Calculated properties

Calculations on the reaction OH* + BuPO3H2 → O2P(OH)Bu* + H2O (BuPO3H2 = butylphosphonic acid) on Cu2O(100) with 5.6 bridging OH per nm² (a model of copper's native oxide) (1.43 nm² cell) with r2SCAN+rVV10 yield a ZPE(TS) − ZPE(separated reactants) of -0.04 eV.
Calculations on the reaction B-O + HF → B-F + H-O of one molecule with one B-O bond in amorphous Si₂₈B₆P₄O₇₅ (BPSG, 3 B : 2 P : 14 Si) (for cleavage of an individual 1.36 Å B–O bond chosen for a low-lying transition state, target B bearing 3 O, departing O shared by 1 B and 1 Si, bridging angle 139°) with r2SCAN+rVV10 (remark: the glass is a bond-switching model; the attacked bond doesn't fully break) yield a ΔE_ZPE at the TS (vs. free gas + empty glass) of -0.02 eV and a reaction-energy zero-point correction ΔZPE (free gas and pristine glass as reference) of 0.09 eV.
With r2SCAN+rVV10, we obtain for the reaction As-As + H2O → As-OH + H-As of one molecule with one As-As bond in As₂Se₃ in the amorphous state (at one 2.52 Å bond picked for a low transition state, with the attacked As bonded to 2 Se and 1 As, and the leaving As to 2 Se and 1 As at angles of 86° and 96° to the bond) (remark: a learned potential made the glass; other bonds change too; the highest of 2 saddles; includes a lasting rearrangement of the glass) a ΔE_ZPE at the TS (vs. free gas + empty glass) of -0.06 eV.
Calculations on the reaction Si-N + H2O → Si-OH + H-N of one molecule with one Si-N bond in amorphous Hf2Si2O5N2 (at one 1.78 Å bond picked for a low transition state and for a low product, with the attacked Si bonded to 3 O and 1 N, and the leaving N to 3 Si at angles of 116° and 120° to the bond) with r2SCAN+rVV10 (remark: a learned potential made the glass; rough, as the saddle's unstable mode wasn't resolved) yield a ΔE_ZPE at the TS (vs. free gas + empty glass) of 0.03 eV.
With r2SCAN+rVV10, we obtain for the reaction Si-N + H2O → Si-OH + H-N of one molecule with one Si-N bond in Si₃₆N₂₂C₂₈H₅₄ model of a-SiCN:H at 39 at% H (one 1.77 Å Si–N linkage selected for low TS energy, attack at the Si center bearing 2 N and 2 C, leaving N carrying 1 H and 2 Si at 116° and 118° to the linkage) (remark: the glass is a bond-switching model; leaves out any barrier to the bond's final parting) a ΔE_ZPE at the TS (vs. free gas + empty glass) of 0.01 eV.
Calculations on the reaction Si-H + H2 → Si-H + H2 of one molecule with one Si-H bond in hydrogenated amorphous silicon carbide (SiC:H) with 42% H (modelled as Si40C44H60) (at one 1.5 Å bond picked for a low product, with the attacked Si bonded to 1 H and 3 C, and the leaving H to 1 Si) with r2SCAN+rVV10 (remark: the glass is a bond-switching model; other bonds change too) yield a ΔE_ZPE at the TS (vs. free gas + empty glass) of 0.09 eV.
Calculations on the reaction B-C + H2O → B-OH + H-C of one molecule with one B-C bond in SiBCN glass (H atomic fraction 8%, model stoichiometry Si₂₈B₂₄N₅₄C₈H₁₀) (at one representative 1.61 Å B–C bond, attacked B coordinated by 2 N and 1 C, leaving C by 1 B and 3 Si at 102°, 110° and 132° to that bond) with r2SCAN+rVV10 (remark: the glass is a bond-switching model; other bonds change too; this glass's gap and easiest reactions may be those of defects; a higher saddle may lie on the way) yield a ΔE_ZPE at the TS (vs. free gas + empty glass) of 0.02 eV.
With r2SCAN+rVV10, we obtain for the reaction Si-OH + H2 → Si-H + H2O of one molecule with one Si-OH bond in SiO₂ (amorphous, Si:OH = 6:1, model formula Si₃₆O₇₅H₆) (one 1.6 Å bond screened for low product energy, nearest neighbours 4 O for the attacked Si and 1 H plus 1 Si for the leaving O, whose bond angle is 118°) (remark: the glass is a bond-switching model; the highest of 2 saddles) a ΔE_ZPE at the TS (vs. free gas + empty glass) of 0.14 eV.
Calculations on the reaction Si-O + H2O → Si-OH + H-O of one molecule with one Si-O bond in Zn₂SiO₄ in the amorphous state (for a representative 1.62 Å bond between the Si under attack (bound to 4 O) and the leaving-group O (bound to 1 Si and 2 Zn, at 120° and 141° to the bond)) with r2SCAN+rVV10 (remark: a learned potential made the glass; other bonds change too; the highest of 2 saddles; rough, as the saddle's unstable mode wasn't resolved; the attacked bond doesn't fully break) yield a ΔE_ZPE at the TS (vs. free gas + empty glass) of 0.04 eV.
Calculations on the reaction C6H15O3Si* + H2O → Si(nPr)(OMe)3 + OH* at a full inhibitor layer of trimethoxy(propyl)silane (bound by Si(nPr)(OMe)3 → SiC6H15O3* + ½ H2; 1.9 per nm²) on bare Ru(0001) surface (1.57 nm² surface unit cell) with r2SCAN+rVV10 yield a ZPE(TS) − ZPE(separated reactants) of -0.01 eV.
Calculations on the reaction Si-CH3 + H2 → Si-H + CH4 of one molecule with one Si-CH3 bond in porous organosilica glass (SiCOH) with Me/Si = 2/3 (simulation cell: Si₂₇C₁₈O₄₅H₅₄) (one representative site, d(Si–C) = 1.84 Å, attacked Si bound to 3 O + 1 C, leaving C to 3 H + 1 Si, ∠Si–C–X = 111°, 111°, 111°) with r2SCAN+rVV10 (remark: the glass is a bond-switching model; other bonds change too) yield a ΔE_ZPE at the TS (vs. free gas + empty glass) of 0.14 eV.
Calculations on the reaction N-H* + MoO2Cl2 → N-MoO2Cl* + HCl (first ligand exchange) on TiN(111), with a full layer of NH in the places of the next N (surface cell area 0.93 nm²) with r2SCAN+rVV10 (remark: other bonds change too) yield a ΔZPE of the transition state relative to the separated reactants of -0.01 eV.
Calculations on the reaction B-N + NH3 → B-NH2 + H-N of one molecule with one B-N bond in amorphous sp²-bonded BN (at one 1.47 Å bond picked as typical, with the attacked B bonded to 3 N, and the leaving N to 3 B at angles of 110° and 122° to the bond) with r2SCAN+rVV10 (remark: the glass is a bond-switching model; the attacked bond doesn't fully break) yield a ΔE_ZPE at the TS (vs. free gas + empty glass) of -0.03 eV.
Calculations on the reaction Si-O + HBr → Si-Br + H-O of one molecule with one Si-O bond in Si₂N₂O in the amorphous state (one bond chosen for a low TS, 1.62 Å long, coordination 2 O + 2 N at the attacked Si and 2 Si at the leaving O, angle at that O 120°) with r2SCAN+rVV10 (remark: a learned potential made the glass; rough, as the saddle's unstable mode wasn't resolved; the attacked bond doesn't fully break; a higher saddle may lie on the way) yield a ΔE_ZPE at the TS (vs. free gas + empty glass) of 0.08 eV.
With r2SCAN+rVV10, we obtain for the etch step (*Ge)(*Si)SiCl2 + Cl(g) → (*Si)SiCl3 + *Ge• (Cl• breaking the Si-Ge back bond, from the Si side; once the site has reacted with 1 Cl2) on Si₀.₅Ge₀.₅(100) (2×1) reconstruction with one Cl on each atom of the dimers (surface unit cell of 1.22 nm²) (remark: includes the strain of a crowded layer; its electronic state is in doubt; one random arrangement of the alloy; the saddle covers only a later part of the step; without the halogen atom's spin-orbit coupling) a zero-point correction to the apparent activation barrier, measured from the separated reactants of 0.02 eV.
Calculations on the reaction P=O + HF → P(F)-OH of one molecule with one P=O bond in Si₃₂P₄O₇₄ supercell representing PSG with Si/P = 8 (for one 1.45 Å P=O bond chosen for a low-energy transition state, attacked P bonded to 4 O, double-bonded O to 1 P) with r2SCAN+rVV10 (remark: the glass is a bond-switching model; other bonds change too; the highest of 2 saddles; rough, as the saddle's unstable mode wasn't resolved) yield a ΔE_ZPE at the TS (vs. free gas + empty glass) of 0.10 eV.